formula  symmetry  method  remark  maximum zone-center phonon frequency (no LO-TO splitting) [cm⁻¹]
trigonal CaSnSeO6  P312  SevenNet-l3i5 (machine-learned potential)  without LO-TO splitting  643
tetragonal Ca2LuAu7P3 (calcium lutetium gold phosphide)  I-4m2  DFT (r2SCAN)  without LO-TO splitting  331
MgTiGe2O7  C2  SevenNet-0 (machine-learned potential)  without LO-TO splitting  861
InGa4AsPSb3  P1  MACE-MPA-0 (machine-learned potential)  without LO-TO splitting  323